Simulation summary

Calculations on C on O's site next to Ga on In's site in bixbyite In2O3 (space group Ia-3) (in its lowest form at each charge) with DD-r2SCAN (remark: not checked against measurements) yield a relaxation volume (charge +2, Fermi level at the valence band top) of 9.5 Å³, a relaxation volume (charge +2, Fermi level at the conduction band bottom) of 20.9 Å³, a slope of the formation energy with tensile biaxial strain in the (001) plane (charge +2, Fermi level at the valence band top, minimum over orientations) of -200 meV/%, a slope of the formation energy with tensile biaxial strain in the (001) plane (charge +2, Fermi level at the valence band top, maximum over orientations) of 69 meV/%, a slope of the formation energy with tensile strain under uniaxial stress along [110] (charge +2, Fermi level at the valence band top, minimum over orientations) of -98 meV/% and a slope of the formation energy with tensile strain under uniaxial stress along [110] (charge +2, Fermi level at the valence band top, maximum over orientations) of 64 meV/%. With DD-r2SCAN, we obtain for a N–Al defect pair (N_O–Al_Sc) in cubic scandium sesquioxide (space group Ia-3) (in its lowest form at each charge) (remark: not checked against measurements) a relaxation volume (charge 0) of -5.9 Å³. Calculations on a S–Cd defect pair (S_N–Cd_Ga) in gallium mononitride (in its lowest form at each charge) with HSE06 (remark: not checked against measurements) yield a relaxation volume (charge 0) of 19.9 Å³, a slope of the formation energy with tensile biaxial strain in the (001) plane (charge 0) of -363 meV/%, a slope of the formation energy with tensile strain under uniaxial stress along [100] (charge 0, minimum over orientations) of -145 meV/% and a slope of the formation energy with tensile strain under uniaxial stress along [100] (charge 0, maximum over orientations) of -112 meV/%. With DD-r2SCAN, we obtain for a H–Be defect pair (H_i–Be_B) in c-boron nitride (in its lowest form at each charge) (remark: the pair may not be bound; not checked against measurements) a relaxation volume (charge -2, Fermi level at the valence band top) of 7.9 Å³, a relaxation volume (charge -2, Fermi level at the conduction band bottom) of 6.7 Å³, a slope of the formation energy with tensile biaxial strain in the (001) plane (charge -2, Fermi level at the valence band top, minimum over orientations) of -326 meV/%, a slope of the formation energy with tensile biaxial strain in the (001) plane (charge -2, Fermi level at the valence band top, maximum over orientations) of -301 meV/%, a slope of the formation energy with tensile strain under uniaxial stress along [110] (charge -2, Fermi level at the valence band top, minimum over orientations) of -198 meV/% and a slope of the formation energy with tensile strain under uniaxial stress along [110] (charge -2, Fermi level at the valence band top, maximum over orientations) of -131 meV/%. With RPBE, we obtain for interstitial P in Co (space group Fm-3m) (ferromagnetic, most stable site, P next to 6 Co) (remark: rough, from a coarse k-mesh) a relaxation volume of 16.0 Å³. With DD-r2SCAN, we obtain for Fe incorporated on the Si sublattice (Fe_Si) in zincblende Si0.5Ge0.5 (an ordered alloy, in its lowest form at each charge) (remark: not checked against measurements) a relaxation volume (charge -2, Fermi level at the valence band top) of 3.9 Å³, a relaxation volume (charge -2, Fermi level at the conduction band bottom) of 9.2 Å³, a slope of the formation energy with tensile biaxial strain in the (001) plane (charge -2, Fermi level at the valence band top, minimum over orientations) of -37 meV/%, a slope of the formation energy with tensile biaxial strain in the (001) plane (charge -2, Fermi level at the valence band top, maximum over orientations) of -22 meV/%, a slope of the formation energy with tensile strain under uniaxial stress along [110] (charge -2, Fermi level at the valence band top, minimum over orientations) of -18 meV/% and a slope of the formation energy with tensile strain under uniaxial stress along [110] (charge -2, Fermi level at the valence band top, maximum over orientations) of -11 meV/%. Calculations on S on C's site next to interstitial C in C (space group Fd-3m) (in its lowest form at each charge) with r²SCAN yield a relaxation volume (charge +1, Fermi level at the valence band top) of 17.1 Å³, a relaxation volume (charge +1, Fermi level at the conduction band bottom) of 17.9 Å³, a slope of the formation energy with tensile biaxial strain in the (001) plane (charge +1, Fermi level at the valence band top, minimum over orientations) of -1100 meV/%, a slope of the formation energy with tensile biaxial strain in the (001) plane (charge +1, Fermi level at the valence band top, maximum over orientations) of -562 meV/%, a slope of the formation energy with tensile strain under uniaxial stress along [110] (charge +1, Fermi level at the valence band top, minimum over orientations) of -572 meV/% and a slope of the formation energy with tensile strain under uniaxial stress along [110] (charge +1, Fermi level at the valence band top, maximum over orientations) of -229 meV/%. Calculations on a B–Al defect pair (B_C–Al_Si) in 3C-carborundum (space group F-43m) (in its lowest form at each charge) with DD-r2SCAN (remark: not checked against measurements) yield a relaxation volume (charge 0) of 8.4 Å³, a slope of the formation energy with tensile biaxial strain in the (001) plane (charge 0) of -165 meV/%, a slope of the formation energy with tensile strain under uniaxial stress along [110] (charge 0, minimum over orientations) of -134 meV/% and a slope of the formation energy with tensile strain under uniaxial stress along [110] (charge 0, maximum over orientations) of -41 meV/%. Calculations on a H–Ba defect pair (H_i–Ba_Hf) in monoclinic hafnium(IV) oxide (in its lowest form at each charge) with r²SCAN (remark: not checked against measurements) yield a relaxation volume (charge -3, Fermi level at the valence band top) of 24.5 Å³, a relaxation volume (charge -3, Fermi level at the conduction band bottom) of 21.9 Å³, a slope of the formation energy with tensile biaxial strain in the (001) plane (charge -3, Fermi level at the valence band top) of -370 meV/% and a slope of the formation energy with tensile strain under uniaxial stress along [100] (charge -3, Fermi level at the valence band top) of -209 meV/%. With r²SCAN, we obtain for Mn on Al's site in rhombohedral LaAlO3 (space group R-3c) (in its lowest form at each charge) (remark: rough, as the host's stress is far from linear; not checked against measurements) a relaxation volume (charge -1, Fermi level at the valence band top) of 13.0 Å³ and a relaxation volume (charge -1, Fermi level at the conduction band bottom) of 14.0 Å³. With HSE06, we obtain for a La–La defect pair (La_Al–La_Al) in corundum (aluminum(III) oxide) (in its lowest form at each charge) (remark: not checked against measurements) a relaxation volume (charge 0) of 35.0 Å³, a slope of the formation energy with tensile biaxial strain in the (001) plane (charge 0) of -1205 meV/%, a slope of the formation energy with tensile strain under uniaxial stress along [100] (charge 0, minimum over orientations) of -446 meV/% and a slope of the formation energy with tensile strain under uniaxial stress along [100] (charge 0, maximum over orientations) of -409 meV/%. With DD-r2SCAN, we obtain for a Si–N defect pair (Si_Y–N_O) in C-type yttrium sesquioxide (in its lowest form at each charge) (remark: not checked against measurements) a relaxation volume (charge +1, Fermi level at the valence band top) of -10.9 Å³ and a relaxation volume (charge +1, Fermi level at the conduction band bottom) of -6.2 Å³. Calculations on a H–Si defect pair (H_i–Si_Ga) in gallium monoarsenide (in its lowest form at each charge) with HSE06 (remark: the pair may not be bound) yield a relaxation volume (charge +2, Fermi level at the valence band top) of 11.9 Å³, a relaxation volume (charge +2, Fermi level at the conduction band bottom) of 49.7 Å³, a slope of the formation energy with tensile biaxial strain in the (001) plane (charge +2, Fermi level at the valence band top, minimum over orientations) of -77 meV/%, a slope of the formation energy with tensile biaxial strain in the (001) plane (charge +2, Fermi level at the valence band top, maximum over orientations) of -54 meV/%, a slope of the formation energy with tensile strain under uniaxial stress along [110] (charge +2, Fermi level at the valence band top, minimum over orientations) of -57 meV/% and a slope of the formation energy with tensile strain under uniaxial stress along [110] (charge +2, Fermi level at the valence band top, maximum over orientations) of -16 meV/%. Calculations on a Li–Al defect pair (Li_i–Al_Ge) in germanium (in its lowest form at each charge) with HSE06 yield a relaxation volume (charge 0) of 8.9 Å³, a slope of the formation energy with tensile biaxial strain in the (001) plane (charge 0) of -52 meV/%, a slope of the formation energy with tensile strain under uniaxial stress along [110] (charge 0, minimum over orientations) of -30 meV/% and a slope of the formation energy with tensile strain under uniaxial stress along [110] (charge 0, maximum over orientations) of -21 meV/%. With r²SCAN, we obtain for Cd on In's site next to Si on In's site in zinc-blende InP (space group F-43m) (in its lowest form at each charge) a relaxation volume (charge 0) of -17.7 Å³, a slope of the formation energy with tensile biaxial strain in the (001) plane (charge 0, minimum over orientations) of 61 meV/%, a slope of the formation energy with tensile biaxial strain in the (001) plane (charge 0, maximum over orientations) of 72 meV/%, a slope of the formation energy with tensile strain under uniaxial stress along [110] (charge 0, minimum over orientations) of 29 meV/% and a slope of the formation energy with tensile strain under uniaxial stress along [110] (charge 0, maximum over orientations) of 36 meV/%. Calculations on an Y–Mg defect pair (Y_Zr–Mg_Hf) in ordered Hf0.5Zr0.5O2 (space group Pc) (an ordered alloy, in its lowest form at each charge) with HSE06 (remark: not checked against measurements) yield a relaxation volume (charge -1, Fermi level at the valence band top) of 7.6 Å³, a relaxation volume (charge -1, Fermi level at the conduction band bottom) of 5.8 Å³, a slope of the formation energy with tensile biaxial strain in the (001) plane (charge -1, Fermi level at the valence band top) of -134 meV/% and a slope of the formation energy with tensile strain under uniaxial stress along [100] (charge -1, Fermi level at the valence band top) of 8 meV/%. With DD-r2SCAN, we obtain for vanadium incorporated on the Al sublattice in aluminium arsenide (in its lowest form at each charge) (remark: not checked against measurements) a relaxation volume (charge -1, Fermi level at the valence band top) of 6.2 Å³, a relaxation volume (charge -1, Fermi level at the conduction band bottom) of 9.1 Å³, a slope of the formation energy with tensile biaxial strain in the (001) plane (charge -1, Fermi level at the valence band top) of -32 meV/%, a slope of the formation energy with tensile strain under uniaxial stress along [110] (charge -1, Fermi level at the valence band top, minimum over orientations) of -26 meV/% and a slope of the formation energy with tensile strain under uniaxial stress along [110] (charge -1, Fermi level at the valence band top, maximum over orientations) of -5 meV/%. With HSE06, we obtain for an O–Ge defect pair (O_N–Ge_Si) in beta-trisilicon tetranitride (in its lowest form at each charge) (remark: not checked against measurements) a relaxation volume (charge +1, Fermi level at the valence band top) of 2.9 Å³, a relaxation volume (charge +1, Fermi level at the conduction band bottom) of 5.1 Å³, a slope of the formation energy with tensile biaxial strain in the (001) plane (charge +1, Fermi level at the valence band top) of -68 meV/%, a slope of the formation energy with tensile strain under uniaxial stress along [100] (charge +1, Fermi level at the valence band top, minimum over orientations) of -27 meV/% and a slope of the formation energy with tensile strain under uniaxial stress along [100] (charge +1, Fermi level at the valence band top, maximum over orientations) of -10 meV/%. With DD-r2SCAN, we obtain for vanadium incorporated on the Si sublattice in sinoite (disilicon dinitride oxide) (in its lowest form at each charge) (remark: not checked against measurements) a relaxation volume (charge -1, Fermi level at the valence band top) of 12.2 Å³ and a relaxation volume (charge -1, Fermi level at the conduction band bottom) of 2.1 Å³. Calculations on Cl on O's site next to Zn on Cu's site in Cu2O (space group Pn-3m) (in its lowest form at each charge) with HSEsol (remark: not checked against measurements) yield a relaxation volume (charge +1, Fermi level at the valence band top) of 18.9 Å³ and a relaxation volume (charge +1, Fermi level at the conduction band bottom) of 22.6 Å³. With r²SCAN, we obtain for the bound I–vacancy pair, with the vacancy on the C site, in cubic titanium(IV) carbide (space group Fm-3m) (I next to 6 Ti and 12 C) (remark: rough, from a coarse k-mesh) a relaxation volume of 21.1 Å³. With r²SCAN, we obtain for Ge incorporated on the Zn sublattice (Ge_Zn) in zinc monoselenide (in its lowest form at each charge) (remark: not checked against measurements) a relaxation volume (charge +2, Fermi level at the valence band top) of 12.4 Å³, a relaxation volume (charge +2, Fermi level at the conduction band bottom) of 33.4 Å³, a slope of the formation energy with tensile biaxial strain in the (001) plane (charge +2, Fermi level at the valence band top) of -42 meV/% and a slope of the formation energy with tensile strain under uniaxial stress along [110] (charge +2, Fermi level at the valence band top) of -21 meV/%. Calculations on a Ta–N defect pair (Ta_Zr–N_O) in monoclinic zirconium(IV) oxide (space group P2_1/c) (in its lowest form at each charge) with DD-r2SCAN (remark: not checked against measurements) yield a relaxation volume (charge -1, Fermi level at the valence band top) of 1.6 Å³ and a relaxation volume (charge -1, Fermi level at the conduction band bottom) of 1.3 Å³. Calculations on Al on Si's site next to As on Si's site in alpha-quartz SiO2 (space group P3221) (in its lowest form at each charge) with r²SCAN (remark: not checked against measurements) yield a relaxation volume (charge 0) of 5.0 Å³, a slope of the formation energy with tensile biaxial strain in the (001) plane (charge 0) of -19 meV/%, a slope of the formation energy with tensile strain under uniaxial stress along [100] (charge 0, minimum over orientations) of -23 meV/% and a slope of the formation energy with tensile strain under uniaxial stress along [100] (charge 0, maximum over orientations) of 14 meV/%.